alpha-CaAlF5 (C2/c, no. 15), neutral O_{i} defect, supercell size: 28 atoms, reference: pure elements by LAK (remark: doubtful: it includes the strain energy of another functional's geometry) → ΔE_f 2.57 eV
orthorhombic GaAl6PAs6 (Imm2, no. 44), neutral Ga_{i} defect, supercell size: 28 atoms, reference: pure elements by PBE → ΔE_f 2.62 eV
GaSe, neutral Ga_{Se} defect in a sheet, 32-atom supercell, Se-rich conditions by LDA (remark: doubtful: it includes the strain energy of another functional's geometry) → ΔE_f 3.93 eV
orthorhombic Cu2SO4 (Fddd, no. 70), neutral S_{Cu} defect, supercell size: 28 atoms, reference: pure elements by LDA (remark: doubtful: it includes the strain energy of another functional's geometry) → ΔE_f 0.66 eV